formula & symmetry & system & theory & B$_0$ [GPa] \\
\hline
SnSi$_3$ & R3m & on the lattice of GeSi3 & DFT-PBE & 113 \\
LiPdIn$_2$ & Fm-3m & - & vdW-DF & 52 \\
Mn$_2$Co$_3$Ni$_3$ & P-4m2 & - & MEAM (force field) & 183 \\
TaCrN2 & Imm2 & - & PET-OMat-S (machine-learned potential) & 353 \\